Calculated properties

crystal, symmetry, case, method, elastic strain energy [meV per atom], avg. in-plane stress (+ = tension) [GPa]
SnSi₂C₃, "I-4m2, no. 119", +1.2% biaxial strain in the (001) plane, MACE-MPA-0+D3(BJ) (machine-learned potential), 2.866, 3.151